First-principles data

r2SCAN+rVV10 predicts that trigonal AlSbSiB3N3Te (space group P3, no. 143) has a modulus of rigidity of 33 GPa and a tensile modulus of 83 GPa.
r2SCAN+rVV10 predicts that orthorhombic KC4 (space group Immm, no. 71) has a modulus of rigidity of 46 GPa and a tensile modulus of 111 GPa.